First-principles data

RPBE predicts that Zn diffusion along the Σ13 (31-40)[0001] symmetric tilt grain boundary in hcp Ru (remark: the same calculation in r2SCAN missed its lab check) has a segregation energy from its most stable site in bulk Ru (negative if bound) of -0.68 eV.
B2GP-PLYP-D3(BJ)//ωB97X-D3(BJ) gives the gas-phase reaction Sc(CH(CH3)2)Cl2 + e⁻ → ScCl2 + CH(CH3)2⁻ (remark: not checked against measurements) a thermochemical threshold energy at 0 K of 3.19 eV.